Simulation summary

formula & space group & case & theory & remark & result \\
\hline
vacancy on the Ga site near the interface of Si3N4 on both polar surfaces of Al0.25Ga0.75N & - & 3.2 Å from interface 1 on the Al0.25Ga0.75N side, metal-face Al0.25Ga0.75N(0001) in contact with Si3N4 & HSE06 & one site in one model; this method missed its lab check & ε(0/-1) − E_VBM, Al0.25Ga0.75N 1.61 eV; ε(-1/-2) − E_VBM, Al0.25Ga0.75N 1.92 eV; ε(-2/-3) − E_VBM, Al0.25Ga0.75N 2.37 eV \\
cubic Nb3Al (triniobium aluminide) & Pm-3n, cubic & isolated 1.5 nm thick (100) slab, 11-atomic-layer film, mixed Al–Nb termination at each surface & PBEsol on rescaled r2SCAN geometries & functionals differ widely on its moments & largest local magnetic moment on any atom 0.00 μB \\
Si dangling bond (backed by three C) with the Si replaced by P, near the interface of Al2O3 on 4H-SiC(0001) & - & in the 4H-SiC, 0.9 Å away from interface 1 with Al2O3, Si face (0001) & HSE06 & one site in one model & spin-only total magnetic moment of the supercell, charge state 0 0.00 μB; shortest interatomic distance from the P atom to a bonded neighbour, C, charge state 0 1.878 angstrom; IAO charge of the P atom, charge state 0 0.60 e \\
gaseous SnCl4(NMe3) & - & name: tetrachloro(trimethylamine)tin & binary-encounter-Bethe (BEB) theory on G0W0 levels//ωB97X-D3(BJ) & this method missed its lab check & maximum total electron-impact ionization cross section 28.4 Å² \\